Calculated properties

| Crystal | System | Method | Remark | Binding energy of H referenced to interstitial H (5.8 Å into Al0.25Ga0.75N), Fermi energy at the VBM of Al0.25Ga0.75N, positive = bound [eV] |
|---|---|---|---|---|
| interfacial N dangling bond backed by two Ga and one Al, with H added, in Si3N4 on the polar faces of Al0.25Ga0.75N | 1.0 Å into the Al0.25Ga0.75N from interface 2, the N face, (000-1), of Al0.25Ga0.75N against Si3N4 | HSE06 | one site in one model; the defect moves or rebonds away from this site; a lower structure may be missing; a form with H as a separate proton is probably lower; not checked against measurements | -1.91 |